{"formula": "the gas-phase dissociative ionization e⁻ + PhPO3H2 → Ph⁺ + PO(OH)2 + 2 e⁻", "case": "parent molecule: phenylphosphonic acid", "xc": "PBE0-D3(BJ)//ωB97X-D3(BJ)", "remark": "not checked against measurements", "thermochemical threshold energy at 0 K [eV]": 12.47}
{"formula": "gas-phase ion-pair formation e⁻ + Si(tBu)F3 → SiF3⁻ + tBu⁺ + e⁻", "xc": "B2GP-PLYP-D3(BJ)//ωB97X-D3(BJ)", "remark": "not checked against measurements", "thermochemical threshold energy at 0 K [eV]": 8.26}
{"formula": "SiH3⁻ + ScCl2 fragmentation channel in DEA to gaseous Sc(SiH3)Cl2", "xc": "PBE0-D3(BJ)//ωB97X-D3(BJ)", "remark": "not checked against measurements", "thermochemical threshold energy at 0 K [eV]": 1.11}
{"formula": "dissociative electron ionisation of an isolated HfCl3(NC4H8) molecule into HfCl3⁺, neutral NC4H8 and 2 outgoing electrons", "case": "ligand: pyrrolidino", "xc": "ωB97M-V//ωB97X-D3(BJ)", "remark": "not checked against measurements", "thermochemical threshold energy at 0 K [eV]": 11.97}
{"formula": "gas-phase electron-impact dissociative ionization e + BF2(NH2) → BF(NH2)⁺ + F + 2e", "xc": "CCSD(T)//ωB97X-D3(BJ)", "remark": "not checked against measurements", "thermochemical threshold energy at 0 K [eV]": 14.51}
{"formula": "gas-phase ion-pair formation e⁻ + InH(OMe) → In(OMe)⁺ + H⁻ + e⁻", "xc": "CCSD(T)//ωB97X-D3(BJ)", "remark": "not checked against measurements", "thermochemical threshold energy at 0 K [eV]": 8.48}
{"formula": "the gas-phase dissociative ionization e⁻ + ZrCpH3 → ZrH3⁺ + Cp + 2 e⁻", "xc": "B2GP-PLYP-D3(BJ)//ωB97X-D3(BJ)", "remark": "not checked against measurements", "thermochemical threshold energy at 0 K [eV]": 12.29}
{"formula": "the gas-phase ion-pair formation e⁻ + In(C5Me5) → In⁺ + C5Me5⁻ + e⁻", "xc": "B2GP-PLYP-D3(BJ)//ωB97X-D3(BJ)", "remark": "not checked against measurements", "thermochemical threshold energy at 0 K [eV]": 7.50}